Computed values

Ti₇Ta [Amm2, no. 38] by DFT (r2SCAN) (remark: the magnetic order is undecided) => magnetic moment 0.00 μB per atom
NaLiMo₂O₄ [C2/m, no. 12] by r2SCAN+U => bulk modulus 105 GPa
MgHgSn₂As₄ [I4̄, no. 82], (114)-oriented surface by r2SCAN+rVV10 => surface energy 0.72 J/m²
Y2MgHf6O16 [R-3] by hybrid DFT (HSE06) => calculated band gap 5.91 eV
Mg₆GaSi₂ [P3̄m1, no. 164], (0001)-oriented surface by DFT (r2SCAN) => work function 3.51 eV
Co₂AlGe₂ [P3m1, no. 156] by r2SCAN+rVV10 => rise of the highest Raman-active line for 1% of linear compression 20.9 cm⁻¹
SrCu₂Ge₂ [I4/mmm, no. 139] by r2SCAN+rVV10, from the optical spectrum => plasma energy of the free electrons 5.88 eV
VNiH₃ [Cmcm, no. 63] by DFT (r2SCAN) => volume 6.8 Å³ per atom
LiBa4IrW2O12 [P4/mmm] by r2SCAN+U => density 8.19 g/cm³, energy above competing phases 27 meV/atom
Nd₉Th [P4/m, no. 83] by isotropic Eliashberg theory in r2SCAN => superconducting temperature by isotropic Eliashberg theory 5.8 K
Mg₂Ni₃Cd₃ [P4/mmm, no. 123] by DFT (PBEsol) => volume 15.6 Å³ per atom
LaOsGe₃ [I4mm, no. 107], (114)-oriented surface by r2SCAN+rVV10 => surface energy 1.56 J/m²
LuHfN₂ [P4/mmm, no. 123], element: Hf by r2SCAN, harmonic => lowest optical phonon at Γ (negative if imaginary) by r2SCAN 149 cm⁻¹, highest phonon at Γ without the LO shift by r2SCAN 524 cm⁻¹, lowest phonon among the waves that double the cell (negative if imaginary) by r2SCAN 100 cm⁻¹, most imaginary phonon (negative, or 0 if there is none) by r2SCAN 0 cm⁻¹, top of the phonon spectrum by r2SCAN 620 cm⁻¹, mean phonon frequency by r2SCAN 313 cm⁻¹
HfNb₄Mo [Pmma, no. 51] by DFT (r2SCAN) => formation energy -0.01 eV per atom
Co₃Ge [Pm3̄m, no. 221] by DFT (r2SCAN) => density 8.92 g/cm³, energy above competing phases 114 meV/atom, states at Fermi level 0.69 per eV per atom
TiO₂ [Pmmn, no. 59], (001)-oriented surface by DFT (r2SCAN) => surface energy 0.08 J/m²; vs measured: TiO2 (rutile, P42/mnm): mean surface energy 2.2 J/m² (calorimetry)